monoclinic HfO₂ (P2₁/c, monoclinic), La–vacancy defect pair (LaHf–VO), O site with 3 Hf ligands, mean bond length 2.08 Å, net spin moment 0 μB when the charge is +1 and 1 μB when it is 0
functional: HSE
offset ΔQ of the potential energy curve minima for charge states +1 and 0: 3.38 amu^½ Å
maximum atomic displacement between charge states +1 and 0: 0.32 Å

alpha-quartz SiO₂ (P3₂21, trigonal), N interstitial (Nᵢ), μ_tot(q = +1) = 0 μB, μ_tot(q = 0) = 1 μB
functional: HSE
offset ΔQ of the potential energy curve minima for charge states +1 and 0: 1.83 amu^½ Å
maximum atomic displacement between charge states +1 and 0: 0.18 Å